formula & space group & functional & remark & ΔE$_f$ [eV atom⁻¹] \\
\hline
Cu4Cd2HfSnS8 & Amm2 & r2SCAN & - & -0.72 \\
Li$_2$CaAg$_2$As$_2$ & R$\bar{3}$m, rhombohedral & r2SCAN+SOC & doubtful: it includes the strain energy of another functional's geometry & -0.71 \\
TaWN$_2$ & Pc, monoclinic & TM & doubtful: it includes the strain energy of another functional's geometry & -0.71 \\
PtTeSe$_4$ & C2/m, monoclinic & rVV10 & - & -0.12 \\
Au2AlGaGe2Se8 & C2 & PET-MAD-S 1.6 (machine-learned potential) & - & -0.42 \\
Y$_2$AlCo$_3$ & R$\bar{3}$m, rhombohedral & WC & doubtful: it includes the strain energy of another functional's geometry & -0.32 \\
LiCu$_2$TaSe$_4$ & P$\bar{4}$2m, tetragonal & WC & - & -0.57 \\
HfTi$_2$Se$_6$ & P$\bar{3}$1m, trigonal & GAM & doubtful: it includes the strain energy of another functional's geometry & -0.68 \\